| formula | method | remark | result |
|---|---|---|---|
| Ti(NH<sub>2</sub>)Cl<sub>2</sub>* → Ti(NH<sub>2</sub>)Cl* + Cl* on N/Ti-terminated TiN(100) | harmonic transition-state theory on RPBE//rev-vdW-DF2 | - | log10(k<sub>1</sub>/s⁻¹), forward step, T = 200 °C 3.4; log10(k<sub>1</sub>/s⁻¹), forward step, T = 300 °C 5.0; log10(k<sub>1</sub>/s⁻¹), forward step, T = 400 °C 6.1; log10 of the reverse rate coefficient in s⁻¹ per surface site at 300 °C, for unit coverages of the reacting species 9.5 |
| loss of one H atom from adsorbed C<sub>2</sub>H<sub>2</sub> to the W(110) surface, leaving CHC* and H* | harmonic transition-state theory on RPBE//rev-vdW-DF2 | - | log10(k<sub>1</sub>/s⁻¹), forward step, T = 200 °C 1.9; log10(k<sub>1</sub>/s⁻¹), forward step, T = 300 °C 3.9; log10(k<sub>1</sub>/s⁻¹), forward step, T = 400 °C 5.4; log10 of the reverse rate coefficient in s⁻¹ per surface site at 300 °C, for unit coverages of the reacting species 3.2; log10 of the reactive sticking probability at 300 °C 0.0 |
| reaction AlH<sub>2</sub>* + CuCl* → AlH<sub>2</sub>Cl* + Cu* on the Al-terminated θ-CuAl<sub>2</sub>(001) surface | harmonic transition-state theory on optB88-vdW//rev-vdW-DF2 | the same calculation in rev-vdW-DF2 missed its lab check on barriers; the saddle is only one stage's, and another may be higher; a lower minimum lies just before the saddle; DFT didn't follow the whole path | 200 °C forward rate constant per site at unit coverages, log10(k/s⁻¹) 9.0; 300 °C forward rate constant per site at unit coverages, log10(k/s⁻¹) 9.6; 400 °C forward rate constant per site at unit coverages, log10(k/s⁻¹) 10.1 |
| NH<sub>2</sub>* → NH* + H* on Ni/Si-terminated NiSi(111) | harmonic transition-state theory on optB88-vdW//rev-vdW-DF2 | the same calculation in rev-vdW-DF2 missed its lab check on barriers | log10(k<sub>1</sub>/s⁻¹), forward step, T = 200 °C 3.3; log10(k<sub>1</sub>/s⁻¹), forward step, T = 300 °C 4.7; log10(k<sub>1</sub>/s⁻¹), forward step, T = 400 °C 5.7; log10 of the reverse rate coefficient in s⁻¹ per surface site at 300 °C, for unit coverages of the reacting species 3.2 |
| SiHI<sub>3</sub>_ads → SiI<sub>3</sub>_ads + H_ads step on the Ru/Si-terminated surface of CsCl-type RuSi(110) | harmonic transition-state theory on r2SCAN+rVV10//rev-vdW-DF2 | the same calculation in rev-vdW-DF2 missed its lab check on barriers; the path may rise further; it probably has a faster way to split; only an estimate, as no saddle converged | log10(k<sub>1</sub>/s⁻¹), forward step, T = 200 °C 10.1; log10(k<sub>1</sub>/s⁻¹), forward step, T = 300 °C 10.6; log10(k<sub>1</sub>/s⁻¹), forward step, T = 400 °C 10.9; log10 of the reverse rate coefficient in s⁻¹ per surface site at 300 °C, for unit coverages of the reacting species -3.3; log10 of the reactive sticking probability at 300 °C 0.0 |
| loss of one H atom from adsorbed CH<sub>3</sub>N(CH<sub>2</sub>)NH<sub>2</sub> to the Ir(111) surface, leaving CH<sub>2</sub>N(CH<sub>2</sub>)NH<sub>2</sub>* and H* | harmonic transition-state theory on r2SCAN+rVV10//rev-vdW-DF2 | the same calculation in rev-vdW-DF2 missed its lab check on barriers | log10(k<sub>1</sub>/s⁻¹), forward step, T = 200 °C 6.5; log10(k<sub>1</sub>/s⁻¹), forward step, T = 300 °C 7.7; log10(k<sub>1</sub>/s⁻¹), forward step, T = 400 °C 8.5; log10 of the reverse rate coefficient in s⁻¹ per surface site at 300 °C, for unit coverages of the reacting species 4.4 |
| CH* dissociation to C* and H* on the Al/Ni termination of NiAl(110) | harmonic transition-state theory on RPBE//rev-vdW-DF2 | - | log10(k<sub>1</sub>/s⁻¹), forward step, T = 200 °C 0.9; log10(k<sub>1</sub>/s⁻¹), forward step, T = 300 °C 3.1; log10(k<sub>1</sub>/s⁻¹), forward step, T = 400 °C 4.6; log10 of the reverse rate coefficient in s⁻¹ per surface site at 300 °C, for unit coverages of the reacting species 5.8 |
| SiFI3* → SiFI2* + I* on the Si-terminated CoSi2(111) surface | harmonic transition-state theory on RPBE//rev-vdW-DF2 | the reactant is unbound in this method, so this means little | log10(k<sub>1</sub>/s⁻¹), forward step, T = 200 °C 7.3; log10(k<sub>1</sub>/s⁻¹), forward step, T = 300 °C 8.4; log10(k<sub>1</sub>/s⁻¹), forward step, T = 400 °C 9.1 |
| C<sub>2</sub>H<sub>6</sub>* → C<sub>2</sub>H<sub>5</sub>* + H* on the Al-terminated Al<sub>3</sub>Ta(110) surface | harmonic transition-state theory on rev-vdW-DF2 | this method missed its lab check on barriers | log10(k<sub>1</sub>/s⁻¹), forward step, T = 200 °C -4.1; log10(k<sub>1</sub>/s⁻¹), forward step, T = 300 °C -1.4; log10(k<sub>1</sub>/s⁻¹), forward step, T = 400 °C 0.5; log10 of the reverse rate coefficient in s⁻¹ per surface site at 300 °C, for unit coverages of the reacting species 3.8; log10 of the reactive sticking probability at 300 °C -13.6 |
| Hf(NH<sub>2</sub>)I<sub>2</sub>* → Hf(NH<sub>2</sub>)I* + I* on Hf/N-terminated HfN(100) | harmonic transition-state theory on r2SCAN+rVV10//rev-vdW-DF2 | the same calculation in rev-vdW-DF2 missed its lab check on barriers | log10(k<sub>1</sub>/s⁻¹), forward step, T = 200 °C 11.2; log10(k<sub>1</sub>/s⁻¹), forward step, T = 300 °C 11.4; log10(k<sub>1</sub>/s⁻¹), forward step, T = 400 °C 11.5 |
| loss of one H atom from adsorbed CH<sub>3</sub>C(CH)CC(CH)CH<sub>3</sub> to the Ru(10-11) surface, leaving CH<sub>3</sub>C(C)CC(CH)CH<sub>3</sub>* and H* | harmonic transition-state theory on rev-vdW-DF2 | this method missed its lab check on barriers | log10(k<sub>1</sub>/s⁻¹), forward step, T = 200 °C 8.2; log10(k<sub>1</sub>/s⁻¹), forward step, T = 300 °C 9.1; log10(k<sub>1</sub>/s⁻¹), forward step, T = 400 °C 9.8; log10 of the reverse rate coefficient in s⁻¹ per surface site at 300 °C, for unit coverages of the reacting species 5.3 |
| reaction NH3* + Cl* → NH2* + HCl* on Si-terminated ZrSi2(021) (axes c < a < b) | harmonic transition-state theory on rev-vdW-DF2 | this method missed its lab check on barriers | 200 °C forward rate constant per site at unit coverages, log10(k/s⁻¹) 0.8; 300 °C forward rate constant per site at unit coverages, log10(k/s⁻¹) 2.8; 400 °C forward rate constant per site at unit coverages, log10(k/s⁻¹) 4.3; log10 of the reverse rate coefficient in s⁻¹ per surface site at 300 °C, for unit coverages of the reacting species 9.5 |
| loss of one N atom from adsorbed CH<sub>2</sub>N to the Mo(111) surface, leaving CH<sub>2</sub>* and N* | harmonic transition-state theory on optB88-vdW//rev-vdW-DF2 | the same calculation in rev-vdW-DF2 missed its lab check on barriers | log10(k<sub>1</sub>/s⁻¹), forward step, T = 200 °C 5.7; log10(k<sub>1</sub>/s⁻¹), forward step, T = 300 °C 7.0; log10(k<sub>1</sub>/s⁻¹), forward step, T = 400 °C 8.0; log10 of the reverse rate coefficient in s⁻¹ per surface site at 300 °C, for unit coverages of the reacting species 1.5 |
| loss of one H atom from adsorbed CHC to the Rh(111) surface, leaving C2* and H* | harmonic transition-state theory on rev-vdW-DF2 | this method missed its lab check on barriers | log10(k<sub>1</sub>/s⁻¹), forward step, T = 200 °C 0.6; log10(k<sub>1</sub>/s⁻¹), forward step, T = 300 °C 2.9; log10(k<sub>1</sub>/s⁻¹), forward step, T = 400 °C 4.5; log10 of the reverse rate coefficient in s⁻¹ per surface site at 300 °C, for unit coverages of the reacting species 6.9 |
| transfer of one iodine atom from adsorbed Al(CH<sub>3</sub>CH(CH<sub>2</sub>)CH<sub>3</sub>)I2 to the Al/Sc-terminated Al<sub>3</sub>Sc(111) surface leaving adsorbed Al(CH<sub>3</sub>CH(CH<sub>2</sub>)CH<sub>3</sub>)I | harmonic transition-state theory on optB88-vdW//rev-vdW-DF2 | the same calculation in rev-vdW-DF2 missed its lab check on barriers | log10(k<sub>1</sub>/s⁻¹), forward step, T = 200 °C 11.3; log10(k<sub>1</sub>/s⁻¹), forward step, T = 300 °C 11.5; log10(k<sub>1</sub>/s⁻¹), forward step, T = 400 °C 11.6; log10 of the reverse rate coefficient in s⁻¹ per surface site at 300 °C, for unit coverages of the reacting species 10.5; log10 of the reactive sticking probability at 300 °C 0.0 |
| dissociation of adsorbed Mo(NH<sub>2</sub>)Cl<sub>2</sub> into adsorbed Mo(NH<sub>2</sub>)Cl and Cl on Mo/N-terminated β-Mo<sub>2</sub>N(001) | harmonic transition-state theory on r2SCAN+rVV10//rev-vdW-DF2 | the same calculation in rev-vdW-DF2 missed its lab check on barriers | log10(k<sub>1</sub>/s⁻¹), forward step, T = 200 °C 12.2; log10(k<sub>1</sub>/s⁻¹), forward step, T = 300 °C 12.3; log10(k<sub>1</sub>/s⁻¹), forward step, T = 400 °C 12.4 |